Computed values

Compound	Space group	Case	Functional	Remark	Result
VNb2TaO8	Imm2	(010)-oriented surface, 3.4 Å thick film	HSE06	not the ground state	ionization energy 6.21 eV
BaIrRhB2	I-4m2	neutral interstitial H atom (H_i), supercell of 25 atoms	r²SCAN-L	-	density of states N(E) averaged over approximately EF ± 0.4 eV 0.287 states/eV per atom
TeP2O6F2	P-3	sheet, 2 layers	r²SCAN+rVV10	-	calculated band gap Eg 4.43 eV
Y3MnAl3Ge2	P-62m	-	PBEsol+DMFT	not the ground state	long-time d-shell moment in the paramagnet (maximum over sites) 2.329 Bohr magnetons; highest instantaneous on-site magnetic moment of the d electrons 2.813 Bohr magnetons
Ca2ScPt7P3	I-4m2	neutral Pt antisite on the P site (PtP) (4-fold site), relative to the pure elements, supercell of 26 atoms	r2SCAN	-	formation energy E_f 3.02 eV
A15 Nb3Au	-	Sb-for-Nb substitution (SbNb), 2.08% Sb doping	HSEsol	-	density of states N(E) averaged over approximately EF ± 0.4 eV 0.832 states/eV per atom
MgCu8In3	P3m1	Si-for-In substitution (SiIn) (next to 12 Cu, 3 In and 1 Mg), 1 in every 9 substituted	PET-MAD-S 1.6 (machine-learned potential)	-	substitution energy E_sub 0.99 eV
Rh5Ge2Si	Pbam	(100)-oriented surface, 10.7 Å thick film	PET-OMat-S (machine-learned potential)	-	surface energy γ 1.53 J/m2